Computed values

Within PET-OMAD-S (machine-learned potential), B3PAsSb (Cm) is found to have a mean atomic volume of 14 Å³/atom.
Within PET-OMAD-S (machine-learned potential), tetragonal perovskite SnTiO3 is found to have a mean atomic volume of 13 Å³/atom.